First-principles data

## RhCu8(110) slab in I4/mmm, no. 139, film thickness 16.1 Å
PET-MAD-S 1.6 (machine-learned potential) results
surface energy γ: 1.77 J m⁻²

## Hg2Zn3SeTe4 in R3m, no. 160
N12 results
remark: doubtful: it includes the strain energy of another functional's geometry
formation energy per atom: -0.30 eV atom⁻¹

## Nb3B4 in Immm, no. 71
WC results
DOS near EF (about ±0.2 eV): 0.297 states/eV per atom

## HfSiC2 in P63mc, Al substituting for Si (site 1 of 2), 8.33% Al
r²SCAN results
lattice parameter a: 3.312 angstrom
c: 22.17 angstrom
average bond length at the dopant site (4 nearest neighbors): 2.091 angstrom
ΔV_atom/V_atom: 0.705 %

## Sr2Au3Zn4Sn in P-4m2, no. 115, neutral Au-site vacancy (4-fold site), 30-atom supercell
HISS results
DOS near EF (about ±0.4 eV): 0.357 states/eV per atom

## AgAsS in Pnma
HLE17 results
calculated smallest valence-to-conduction band gap at the same k-point: 0.545 eV

## Ca2LaYIr2Zn2 in C2, no. 5
SevenNet-l3i5 (machine-learned potential) results
isotropic aggregate VS: 1.697 km/s
Debye temperature derived from elastic moduli: 196.4 K

## WP4 in C2/c, (001) surface, 5.4 Å film
PBEsol results
DOS near EF (about ±0.2 eV): 0.501 states/eV per atom